r²SCAN run on Ga₂InMg (No. 123) finished: crystallographic density D_x = 5.77 g/cm³, energy above the lowest-energy combination of other phases = 92 meV/atom, cohesive energy E_c = 2.47 eV atom⁻¹, electronic DOS g(E_F) = 0.35 per eV per atom